Calculated properties

compound & space group & functional & AFQMC correction to the cohesive energy [eV atom⁻¹] \\
\hline
zinc-blende BP & - & AFQMC on cohesion (against r2SCAN) & -0.01 \\
SnPbTe₂ & No. 123 & AFQMC on cohesion (against r2SCAN+rVV10) & -0.05 \\
Be₃ZnSe₄ & No. 215 & AFQMC on cohesion (against r2SCAN) & -0.02 \\
Mg₂SrP₂ & No. 164 & AFQMC on cohesion (against r2SCAN) & -0.04 \\
Li₅PS & No. 194 & AFQMC on cohesion (against r2SCAN) & 0.05 \\
Li2MgCl4 & Imma & AFQMC on cohesion (against r2SCAN+rVV10) & 0.02 \\
Sr₄Sb₂O & No. 139 & AFQMC on cohesion (against r2SCAN+rVV10) & -0.22 \\
SnGa₂Te & No. 122 & AFQMC on cohesion (against r2SCAN+rVV10) & -0.07 \\
Ca₂Ba₂Sb₂O & No. 139 & AFQMC on cohesion (against r2SCAN+rVV10) & -0.30 \\